a free-standing (111) slab of nonpolar orthorhombic (Pbcn) ZrO₂ with 5 cation layers (orientation given for a 5.0 × 5.6 × 5.2 Å bulk cell, each surface carrying 4 adsorbed H₂O per 48 Å²) was studied in r2SCAN on r2SCAN+rVV10 geometries (remark: not checked against measurements), where its parent bulk phase energy with the monoclinic (P21/c) bulk set to zero equals 125.9 meV per cation.

an unsupported (011) nanosheet comprising 3 cationic layers of orthorhombic Pca21-Hf₀.₅Zr₀.₅O₂ (bulk P ∥ c, alternating Hf/Zr planes, unpassivated, faces labeled by P as cut) was studied in HSE06 on r2SCAN+rVV10 geometries (remark: not checked against measurements), where its parent bulk phase energy with the monoclinic (P21/c) bulk set to zero equals 66.5 meV per cation.

Within one-shot HSE06 on r2SCAN+rVV10 orbitals and geometries, an unsupported (101) nanosheet comprising 8 cationic layers of orthorhombic Pca21-HfO₂ (polar along c, peroxide formed by adding 3 O to each face of the 36 Å² cell) (remark: not checked against measurements) is found to have a parent bulk phase energy with the monoclinic (P21/c) bulk set to zero of 71.9 meV per cation.